Q: What does r²SCAN+rVV10 give for a surface Zn atom (bonded to 3 O, and to S of the adsorbate; 0.2 Å above the adsorbate-free surface's top heavy atom) beside reacted EtSH (split into C2H5S (on Zn) and H (on O)) on bare wurtzite ZnO(10-10) (coverage 0.75 per nm²) (remark: other products may be lower)?
A: The shortest bond length Zn-O is 1.90 Å, the longest bond length Zn-O is 2.07 Å and the bond length Zn-S (to the adsorbate) is 2.26 Å.